{"compound": "tetragonal Ca6GaZn (100) surface", "space_group": "I4/mmm", "system": "10.5 Å film", "method": "LDA", "remark": "doubtful", "density of states within about 0.2 eV of the Fermi level [states/eV per atom]": 0.903}
{"compound": "tetragonal Cr4Fe5 (110) surface", "space_group": "I4/mmm", "system": "11.8 Å film", "method": "r²SCAN", "remark": "doubtful: the run may have ended in a false, metastable or unconverged electronic or spin state", "net magnetic moment [μB per atom]": 1.32}
{"compound": "rhombohedral AgIrO6PdPt", "space_group": "R3", "method": "r²SCAN", "density of states within about 0.4 eV of the Fermi level [states/eV per atom]": 0.584, "shear modulus (Hill average) [GPa]": 29.65, "Young's modulus (Hill average) [GPa]": 84.35, "elastic constant C11 [GPa]": 257.9, "elastic constant C12 [GPa]": 191.5, "elastic constant C13 [GPa]": 151.5}
{"compound": "orthorhombic AsCo2MgP", "space_group": "Fmm2", "method": "MACE-MPA-0 (machine-learned potential)", "bulk modulus [GPa]": 121}
{"compound": "GaInSTe", "system": "atomically thin sheet", "method": "r²SCAN", "remark": "doubtful", "electron affinity [eV]": 4.30}
{"compound": "monoclinic CoCr2Te4", "space_group": "C2/m", "method": "LDA", "density of states within about 0.2 eV of the Fermi level [states/eV per atom]": 0.514, "spin polarisation near the Fermi level [%]": 14.06, "largest spin moment on one atom [μB]": 3.070}
{"compound": "orthorhombic Si (silicon)", "space_group": "P2221", "system": "As_{Si} (site 7 of 7), 1 in 36", "method": "PET-MAD-S 1.6 (machine-learned potential)", "substitution energy [eV]": 0.05}
{"compound": "PbO2", "space_group": "Pnma", "system": "Zr substituting for Pb, 1 in 8", "method": "WC", "remark": "doubtful: it includes the strain energy of another functional's geometry", "substitution energy [eV]": -7.90}